First-principles data

GaIn3AlN5 (space group R3m, no. 160), in the unit cell of ScIn3AlN5
functional: SevenNet-0 (machine-learned potential)
single-crystal elastic constant C44: 51.03 GPa
ν_VRH: 0.274
aggregate compressional wave velocity V_P: 5.765 km s⁻¹
polycrystalline shear wave velocity: 3.216 km s⁻¹
Debye temperature from elastic constants: 435.1 K

Nb2MoCu (space group P4/mmm, no. 123)
functional: PET-OMat-S (machine-learned potential)
single-crystal elastic constant C44: 55.78 GPa
ν_VRH: 0.342
aggregate compressional wave velocity V_P: 5.473 km s⁻¹
polycrystalline shear wave velocity: 2.684 km s⁻¹
Debye temperature from elastic constants: 355.0 K

CoRh4Ni2Cu (space group P4mm, no. 99), in the unit cell of CoPt4Ni2Cu
functional: PET-OMat-S (machine-learned potential)
single-crystal elastic constant C44: 101.1 GPa
ν_VRH: 0.285
aggregate compressional wave velocity V_P: 4.847 km s⁻¹
polycrystalline shear wave velocity: 2.658 km s⁻¹
Debye temperature from elastic constants: 370.7 K

RbKHfCl6 (space group I-4, no. 82)
functional: PET-OMAD-S+D3(BJ) (machine-learned potential)
single-crystal elastic constant C44: 8.19 GPa
ν_VRH: 0.326
aggregate compressional wave velocity V_P: 2.776 km s⁻¹
polycrystalline shear wave velocity: 1.410 km s⁻¹
Debye temperature from elastic constants: 158.9 K

Li2Ta2SeTe3 (space group P3m1, no. 156), at p = 4 GPa
functional: CHGNet 0.3.0 (machine-learned potential)
single-crystal elastic constant C44: 29.38 GPa
ν_VRH: 0.363
aggregate compressional wave velocity V_P: 3.415 km s⁻¹
polycrystalline shear wave velocity: 1.585 km s⁻¹
Debye temperature from elastic constants: 195.3 K

Hg2ZnSeTe2 (space group P3m1, no. 156)
functional: vdW-DF
single-crystal elastic constant C44: 10.08 GPa
ν_VRH: 0.367
aggregate compressional wave velocity V_P: 2.838 km s⁻¹
polycrystalline shear wave velocity: 1.300 km s⁻¹
Debye temperature from elastic constants: 134.1 K

SrIr3Zn2 (space group P6/mmm, no. 191)
functional: SevenNet-0 (machine-learned potential)
single-crystal elastic constant C44: 26.66 GPa
ν_VRH: 0.386
aggregate compressional wave velocity V_P: 3.968 km s⁻¹
polycrystalline shear wave velocity: 1.712 km s⁻¹
Debye temperature from elastic constants: 219.4 K

Hf2Co (space group I4/mcm, no. 140)
functional: PET-OMat-S (machine-learned potential)
single-crystal elastic constant C44: 26.14 GPa
ν_VRH: 0.401
aggregate compressional wave velocity V_P: 3.641 km s⁻¹
polycrystalline shear wave velocity: 1.480 km s⁻¹
Debye temperature from elastic constants: 190.6 K